Task: estimate the TASK result for an As dangling bond (backed by two Ga and one As) with added OH near the interface of Al2O3 on As-terminated GaAs(001) (1.2 Å into the GaAs from interface 2, the lower As-terminated (001) face of GaAs against Al2O3) (remark: one site in one model; a metastable level in HSE06; a lower structure may be missing; the passivant also bonds to other atoms; a nearby site is lower; a lower state of another sort isn't counted; the same calculation in HSE06 missed its lab check).
Answer: transition level above valence band of GaAs (0/-1) 1.25 eV